- O vacancy with added 2 H near the interface of SiO2 on Si(001) (model 3), 5.6 Å into the a-SiO<sub>2</sub> from interface 1: DFT-HSE06 (remark: one site in one model; includes a wider rearrangement of the stack; not checked against measurements) binding energy of 2 H relative to free atoms (positive = bound), in charge state 0 before and after 5.83 eV, binding energy vs. 2 free H atoms (bound if > 0), Fermi energy at the valence-band maximum of Si 5.83 eV, binding energy relative to 2 atomic H (positive if bound), Fermi level at the center of the Si bandgap 5.83 eV, E<sub>b</sub> relative to 2 isolated H atoms (E<sub>b</sub> > 0 if bound), E<sub>F</sub> at the conduction band minimum of Si 5.83 eV